Calculated properties

We ran MS2 on a sheet of ZnAl2S4 (remark: doubtful) and found that its WF is 3.0 eV.
When a two-dimensional structure of niobium tungsten sulfide NbWS4 is calculated with WC, the WF is 5.9 eV.
We ran LDA on a two-dimensional structure of Sn2Ge2S4TeSe3 (remark: doubtful) and found that its WF is 5.7 eV.
When a two-dimensional structure of Re2SSe3 is calculated with r2SCAN+rVV10 (remark: doubtful), the WF is 4.6 eV.
When a two-dimensional structure of manganese gallium aluminum sulfide MnGaAlS4 (uniaxially strained in-plane by +3%, normal to a shortest lattice vector) is calculated with PBE (remark: doubtful), the WF is 3.7 eV.
We ran PBE on a two-dimensional structure of lanthanum tritelluride (biaxial in-plane strain ε = +1%) and found that its WF is 5.2 eV.
When a sheet of WReS2Se2 is calculated with r2SCAN (remark: doubtful), the WF is 4.7 eV.
We ran PBE on a two-dimensional structure of magnesium copper chloride Mg3CuCl8 and found that its WF is 6.8 eV.
When a two-dimensional structure of HgGaSSe is calculated with BLYP (remark: doubtful), the WF is 5.1 eV.
We ran r2SCAN on a sheet of CrTe2 (+1.6% uniaxial strain along a shortest lattice vector) and found that its WF is 5.5 eV.
When a sheet of Sc4COCl4 is calculated with PBE, the WF is 4.3 eV.
When a two-dimensional structure of Ga2Se2Te is calculated with LDA, the WF is 5.5 eV.
We ran PBEsol on a two-dimensional structure of tungsten disulfide (uniaxially strained in-plane by +1.5%, normal to a shortest lattice vector) and found that its WF is 5.6 eV.
We ran PBE on a two-dimensional structure of germanium diselenide and found that its WF is 5.6 eV.
When a two-dimensional structure of Ge4S5Te2Se is calculated with HSE03 (remark: doubtful: this k-mesh is coarse for a metal), the WF is 5.1 eV.
When a sheet of HfZrVSe6 (+1% biaxial strain in its plane) is calculated with PBEsol (remark: doubtful), the WF is 5.5 eV.
When a sheet of Nb2Se2STe (-1% uniaxial strain in its plane, at right angles to a shortest lattice vector) is calculated with PBE (remark: doubtful), the WF is 5.2 eV.
When a two-dimensional structure of InBiPBr (keeping the InBiPCl lattice) is calculated with PBE (remark: doubtful), the WF is 5.0 eV.
We ran PBE on a two-dimensional structure of lead titanium sulfide PbTiS3 (remark: doubtful) and found that its WF is 6.4 eV.
When a two-dimensional structure of molybdenum niobium vanadium sulfide Mo3Nb2VS12 (biaxial in-plane strain ε = +3%) is calculated with PBE, the WF is 6.1 eV.
When a two-dimensional structure of palladium tantalum niobium telluride PdTaNbTe6 is calculated with PBE, the WF is 4.7 eV.
We ran PBEsol on a two-dimensional structure of carbon (uniaxially strained in-plane by +4.8%, normal to a shortest lattice vector) (remark: doubtful) and found that its WF is 4.5 eV.
When a two-dimensional structure of hafnium niobium selenide HfNbSe4 (uniaxially strained in-plane by +1%, normal to a shortest lattice vector) is calculated with SCAN, the WF is 5.1 eV.
We ran LDA on a two-dimensional structure of tantalum tungsten sulfide TaWS4 (biaxial in-plane strain ε = -1.5%) and found that its WF is 6.1 eV.